First-principles data

ωB97M-V//ωB97X-D3(BJ) predicts that dissociative electron attachment to gas-phase WCl$_4$ yielding Cl⁻ and WCl$_3$ (remark: not checked against measurements) has an E$_{th}$ (thermochemical, 0 K) of 0.21 eV.
B2GP-PLYP-D3(BJ)//ωB97X-D3(BJ) predicts that the GeClBr$_2$⁻ + Br dissociation channel of electron attachment to an isolated GeClBr$_3$ molecule (remark: not checked against measurements) has an E$_{th}$ (thermochemical, 0 K) of -0.69 eV.
ωB97M-V//ωB97X-D3(BJ) predicts that the gas-phase ion-pair formation e⁻ + SnMe3(SiMe3) → SnMe3⁻ + SiMe3⁺ + e⁻ (remark: not checked against measurements) has an E$_{th}$ (thermochemical, 0 K) of 7.47 eV.
PBE0-D3(BJ)//ωB97X-D3(BJ) predicts that the gas-phase ion-pair formation e⁻ + NiCpF → NiCp⁺ + F⁻ + e⁻ (remark: not checked against measurements) has an E$_{th}$ (thermochemical, 0 K) of 8.71 eV.
PBE0-D3(BJ)//ωB97X-D3(BJ) gives the gas-phase dissociative electron attachment e⁻ + SiH(NMe2)3 → Si(NMe2)3 + H⁻ (remark: not checked against measurements) an E$_{th}$ (thermochemical, 0 K) of 3.20 eV.
ωB97M-V//ωB97X-D3(BJ) predicts that dissociative electron attachment to gas-phase AsH$_2$I yielding H⁻ and AsHI (remark: not checked against measurements) has an E$_{th}$ (thermochemical, 0 K) of 2.15 eV.
r2SCAN-D4//ωB97X-D3(BJ) predicts that the gas-phase dissociative ionization e⁻ + SiH2(vinyl) → SiH(vinyl)⁺ + H + 2 e⁻ (remark: not checked against measurements) has an E$_{th}$ (thermochemical, 0 K) of 11.08 eV.
B2GP-PLYP-D3(BJ)//ωB97X-D3(BJ) predicts that dissociative electron attachment to gas-phase WOF$_4$(AsH$_3$) yielding O⁻ and WF$_4$(AsH$_3$) (remark: not checked against measurements) has an E$_{th}$ (thermochemical, 0 K) of 6.05 eV.
PBE0-D3(BJ)//ωB97X-D3(BJ) predicts that the gas-phase dissociative ionization e⁻ + B(NMe2)2 → B(NMe2) + NMe2⁺ + 2 e⁻ (remark: not checked against measurements; a ground state's spin is unsure; the ion is taken intact, though it has a lower isomer) has an E$_{th}$ (thermochemical, 0 K) of 12.15 eV.
r2SCAN-D4//ωB97X-D3(BJ) predicts that the gas-phase dissociative ionization e⁻ + MoOCl(NEt2) → MoOCl + NEt2⁺ (rearranged) + 2 e⁻ (remark: not checked against measurements; a ground state's spin is unsure) has an E$_{th}$ (thermochemical, 0 K) of 8.53 eV.
CCSD(T)//ωB97X-D3(BJ) gives the gas-phase EI fragmentation N$_2$H$_2$ + e⁻ → [N$_2$H]⁺ + H + 2e⁻ (parent molecule: diazene) an E$_{th}$ (thermochemical, 0 K) of 10.84 eV.
PBE0-D3(BJ)//ωB97X-D3(BJ) gives the gas-phase EI fragmentation pathway MoFCl$_4$ + e⁻ → MoCl$_4$ + F⁺ + 2e⁻ (remark: not checked against measurements) an E$_{th}$ (thermochemical, 0 K) of 20.66 eV.
ωB97M-V//ωB97X-D3(BJ) predicts that the dipolar dissociation (DD) channel e⁻ + CH$_2$FBr → Br⁻ + [CH$_2$F]⁺ + e⁻ (gas phase) (remark: not checked against measurements) has an E$_{th}$ (thermochemical, 0 K) of 8.60 eV.
ωB97M-V//ωB97X-D3(BJ) predicts that the gas-phase EI fragmentation pathway RuCl2(CO) + e⁻ → [RuCl2]⁺ + CO + 2e⁻ (remark: not checked against measurements) has an E$_{th}$ (thermochemical, 0 K) of 10.91 eV.
r2SCAN-D4//ωB97X-D3(BJ) gives the gas-phase EI fragmentation MoF$_2$ + e⁻ → [MoF]⁺ + F + 2e⁻ (remark: not checked against measurements) an E$_{th}$ (thermochemical, 0 K) of 13.51 eV.
ωB97M-V//ωB97X-D3(BJ) gives the gas-phase ion-pair formation e⁻ + Te(NMe2)(OH) → Te(NMe2)⁺ + OH⁻ + e⁻ (remark: not checked against measurements; spin-contaminated) an E$_{th}$ (thermochemical, 0 K) of 8.52 eV.
B2GP-PLYP-D3(BJ)//ωB97X-D3(BJ) predicts that the gas-phase EI fragmentation CF$_3$CH$_2$OH + e⁻ → [CF$_3$CHOH]⁺ + H + 2e⁻ (parent molecule: 2,2,2-trifluoroethanol) (remark: this method's mean absolute error is over its lab check's limit) has an E$_{th}$ (thermochemical, 0 K) of 12.21 eV.
PBE0-D3(BJ)//ωB97X-D3(BJ) predicts that the CClI⁻ + F dissociation channel of electron attachment to an isolated CFClI molecule (remark: not checked against measurements) has an E$_{th}$ (thermochemical, 0 K) of 2.36 eV.
B2GP-PLYP-D3(BJ)//ωB97X-D3(BJ) gives dissociative electron attachment to gas-phase ZrFCl$_2$ yielding Cl⁻ and ZrFCl (remark: not checked against measurements) an E$_{th}$ (thermochemical, 0 K) of 1.86 eV.
PBE0-D3(BJ)//ωB97X-D3(BJ) gives dissociative electron attachment to gas-phase GeCl$_2$(NH$_3$) yielding Cl⁻ and GeCl(NH$_3$) (remark: not checked against measurements) an E$_{th}$ (thermochemical, 0 K) of 0.62 eV.
r2SCAN-D4//ωB97X-D3(BJ) gives the gas-phase dissociative ionization e⁻ + FeCpCl(CO)2 → FeCl(CO)2 + Cp⁺ + 2 e⁻ (remark: not checked against measurements; a ground state's spin is unsure) an E$_{th}$ (thermochemical, 0 K) of 11.26 eV.
r2SCAN-D4//ωB97X-D3(BJ) gives the gas-phase dissociative electron attachment e⁻ + Al(nPr)Cl2 → AlCl2⁻ + nPr (remark: not checked against measurements) an E$_{th}$ (thermochemical, 0 K) of 0.98 eV.
CCSD(T)//ωB97X-D3(BJ) predicts that dissociative electron attachment to gas-phase SiHCl$_2$I yielding Cl⁻ and SiHClI (remark: not checked against measurements) has an E$_{th}$ (thermochemical, 0 K) of 1.06 eV.
r2SCAN-D4//ωB97X-D3(BJ) predicts that the gas-phase dissociative ionization e⁻ + MnMe(CO) → MnMe⁺ + CO + 2 e⁻ (remark: not checked against measurements; a structure keeps a stray imaginary mode) has an E$_{th}$ (thermochemical, 0 K) of 7.73 eV.
CCSD(T)//ωB97X-D3(BJ) predicts that dissociative electron attachment to gas-phase CrOF$_3$ yielding F⁻ and CrOF$_2$ (remark: not checked against measurements; some of this molecule's thresholds have a large triples correction) has an E$_{th}$ (thermochemical, 0 K) of 0.32 eV.
r2SCAN-D4//ωB97X-D3(BJ) gives the gas-phase EI fragmentation HOF + e⁻ → [OH]⁺ + F + 2e⁻ (remark: not checked against measurements) an E$_{th}$ (thermochemical, 0 K) of 14.99 eV.
r2SCAN-D4//ωB97X-D3(BJ) predicts that the gas-phase ion-pair formation e⁻ + Y(SH) → Y⁺ + SH⁻ + e⁻ (remark: not checked against measurements; a ground state's spin is unsure) has an E$_{th}$ (thermochemical, 0 K) of 7.57 eV.
PBE0-D3(BJ)//ωB97X-D3(BJ) gives the gas-phase ion-pair formation e⁻ + MoO3 → MoO2⁺ + O⁻ + e⁻ (remark: not checked against measurements) an E$_{th}$ (thermochemical, 0 K) of 13.03 eV.
PBE0-D3(BJ)//ωB97X-D3(BJ) predicts that the gas-phase ion-pair formation e⁻ + As(OMe)3 → As(OMe)2⁺ + OCH3⁻ + e⁻ (remark: not checked against measurements) has an E$_{th}$ (thermochemical, 0 K) of 8.73 eV.
ωB97M-V//ωB97X-D3(BJ) predicts that the gas-phase ion-pair formation e⁻ + SnH3Et → SnH2Et⁺ + H⁻ + e⁻ (remark: not checked against measurements) has an E$_{th}$ (thermochemical, 0 K) of 9.42 eV.
r2SCAN-D4//ωB97X-D3(BJ) predicts that the gas-phase EI fragmentation pathway RuO$_3$F$_2$ + e⁻ → RuO$_3$F + F⁺ + 2e⁻ (remark: not checked against measurements; the double hybrid and the other functionals disagree) has an E$_{th}$ (thermochemical, 0 K) of 19.80 eV.
r2SCAN-D4//ωB97X-D3(BJ) gives the gas-phase ion-pair formation e⁻ + Ni(EtCp)F → Ni(EtCp)⁺ + F⁻ + e⁻ (remark: not checked against measurements; a ground state's spin is unsure) an E$_{th}$ (thermochemical, 0 K) of 8.64 eV.